* bixbyite indium(III) oxide, substitutional Ca impurity at the In site, on In bonded to 6 O at 2.18 Å on average, magnetization 1 μB per cell at charge 0 and 0 μB per cell at charge -1: DD-r2SCAN (remark: the same atoms are lower as another defect; the host also self-traps holes; such values missed their lab check) vertical photoionization energy (hole release from charge 0) 2.52 eV
* hexagonal boron nitride, Si–Be complex (Si(B)–Be(B)), at the measured lattice, charge -1, spin 1/2, about C1 symmetry, nucleus: Si with 3 N at 1.66 to 1.70 Å, part of the defect and with the most spin: HSE06 (remark: this charge is never the stable one; the isotropic part lacks core polarization) isotropic ²⁹Si hyperfine coupling a -686 MHz, axial ²⁹Si hyperfine coupling b (A∥ = a + 2b) -57.9 MHz
* C substituting for Si at the Σ9 (221)[1-10] symmetric tilt grain boundary in fluorite CoSi2, 0.79 solute atoms per nm²: PBEsol (remark: not checked against measurements) segregation energy from the same sort of site in bulk CoSi2 (negative if bound) (most stable site) -1.20 eV
* α-cristobalite SiO2(101) with 4.9 single silanols per nm², reaction Ta-O-H* + SiH(NMe2)3 → Ta-O-SiH(NMe2)2* + HNMe2 (next cycle's ligand exchange; following O-H* + TaCl5 → O-TaCl4* + HCl and then O-TaCl4* + H2O → O-TaCl3(OH)* + HCl and then O-TaCl3(OH)* + H2O → O-TaCl2(OH)2* + HCl and then O-TaCl2(OH)2* + H2O → O-TaCl(OH)3* + HCl and then O-TaCl(OH)3* + H2O → O-Ta(OH)4* + HCl; the grafted Ta is bonded to one O and one OH of the surface), 1.63 nm² cell: r2SCAN+rVV10 (remark: this method missed its lab check on barriers; a barrierless path may exist; a higher saddle may lie on the way; the saddle covers only a later part of the step; the saddle covers only part of the step) reverse barrier (from the adsorbed products) 0.54 eV
* ordered Hf₀.₅Zr₀.₅O₂ (Pc), vacancy–Si complex (V(O)–Si(Hf)), O position, neighbour shell 2 Hf + 1 Zr averaging 2.11 Å, spin moment 1 μB at q = -1, 0 μB at q = -2: HISS + one-dimensional multiphonon theory with HSE06 coupling (remark: it has rearranged away from the named sites; such values missed their lab check badly, and real capture can be far faster) direct multiphonon capture cross-section at 300 K (electron capture at charge -1) 2.6e-16 cm²
* surface reaction MoCl₅_ads → MoCl₄_ads + Cl_ads on Mo(321) with 7.2 × 10¹⁴ cm⁻² of preadsorbed Cl, periodic surface cell of 1.11 square nanometres: r2SCAN+rVV10//rev-vdW-DF2 (remark: the same calculation in rev-vdW-DF2 missed its lab check on clean surfaces' barriers; the barrier may be too high, as the path starts above the reactants' lowest state; the layer rearranges into a higher form than its reference, and a lower one may exist; any barrier to entering the layer is left out; no saddle was found on the path) energy of the proposed path's top relative to the gas-phase reactant -3.01 eV
* beta-gallium(III) oxide, vacancy–S complex (V(Ga)–S(O)), 4 O around the Ga site (mean 1.84 Å) and 3 Ga around the O site (mean 1.87 Å), M = 1 μ_B for charge 0, 0 μ_B for charge -1: DD-r2SCAN (remark: the same atoms are lower as another defect; the host also self-traps holes; from an extrapolated curve; such barriers missed their lab check, and real ones can be far lower) classical capture barrier from the configuration-coordinate curves (hole capture at charge -1) 1.89 eV
* ferroelectric orthorhombic hafnia, H–Si complex (Hᵢ–Si(Hf)), charge 0, spin 1/2, about C1 symmetry, nucleus: O with 1 H at 1.00 Å and 3 Hf at 2.16 to 2.26 Å, 2.8 Å from the atom with the most spin: HSE06 (remark: this charge is never the stable one; the electron may be partly the host's own) principal ¹⁷O hyperfine value (smallest in size) -50.4 MHz, principal ¹⁷O hyperfine value (middle in size) -50.5 MHz, principal ¹⁷O hyperfine value (largest in size) -97.6 MHz, core-polarization part of the isotropic ¹⁷O hyperfine coupling 12.3 MHz
* BCl₃ on chlorinated α-Al₂O₃(0001) (5.1 nm⁻² terminal Cl, 5.1 nm⁻² bridging OH), adsorbed as the whole molecule, 0.73 per square nanometre: r2SCAN+rVV10 deformation energy of the surface 0.00 eV, deformation energy of the adsorbate 0.00 eV, interaction energy of the deformed adsorbate and surface -0.22 eV, nonlocal dispersion term of the adsorption energy -0.16 eV, zero-point energy change on adsorption 0.01 eV, highest harmonic wavenumber of the adsorbate 948 cm-1
* amorphous gallium-zinc oxide (1:2 Ga:Zn), Zn atom (bonded to 3 O and 1 H; to 3 O without the defect; 1.79 Å from the defect) at interstitial H (charge -1; as H on metal; nearest metals Zn at 1.7 Å, Zn at 1.8 Å, Zn at 1.9 Å, Zn at 2.6 Å and Zn at 3.3 Å): HSE06 on r2SCAN geometries (remark: such values missed their lab check; a learned potential made the glass; usually not the lowest form at this charge) quadrupole coupling C_Q of ⁶⁷Zn 22.3 MHz
* C (carbon) (Fd-3m), Zn at a substitutional site, overall spin moment 3 μB when the defect charge is +1, 2 μB when it is 0: DD-r2SCAN (remark: the spin is unsure; such values missed their lab check) emission width at 0 K (electron capture at charge +1) 0.27 eV, emission width at 0 K (hole capture at charge 0) 0.28 eV
* anatase titanium dioxide, Ti vacancy, total magnetic moment 1 μB for q = -1 and 0 μB for q = -2, metastable configuration at q = -1: r2SCAN (remark: one charge is never the lowest (negative U); from an extrapolated curve; such values missed their lab check) relaxation energy (charge -1, from the geometry of charge -2) 1.30 eV, Huang Rhys factor (charge -1, from the geometry of charge -2) 42